Simulation summary

1. cubic BN, C-H pair (C$_{N}$–H$_{i}$), q = 0: r²SCAN (remark: such values missed their lab check, which had only other elements) initial-state chemical shift of the B 1s binding energy with respect to the defect-free host, averaged over 2 atoms located 1.5 Å from the center of the defect 0.07 eV, B 1s binding energy shift relative to defect-free bulk in the initial-state approximation (single atom 1.9 Å from the defect centre) -0.85 eV, B 1s binding energy shift relative to defect-free bulk in the initial-state approximation (single atom 2.0 Å from the defect centre) -0.70 eV, B 1s binding energy shift relative to defect-free bulk in the initial-state approximation (single atom 2.5 Å from the defect centre) 0.22 eV, B 1s binding energy shift relative to defect-free bulk in the initial-state approximation (single atom 2.6 Å from the defect centre) 0.20 eV